Within r2SCAN+rVV10, C6H6AgClN4O4 (P-1) is found to have an elastic constant (C24) of 7.6 GPa, an elastic constant (C25) of 8.3 GPa, an elastic constant (C26) of 9.6 GPa, an elastic constant (C34) of 16.5 GPa, an elastic constant (C35) of 34.9 GPa and an elastic constant (C36) of 8.7 GPa. KTl2BiCl6 (R3) was studied in r2SCAN+rVV10, where its quadrupole coupling size (Bi) equals 9.37 MHz and its highest NQR line (Bi) equals 1.56 MHz.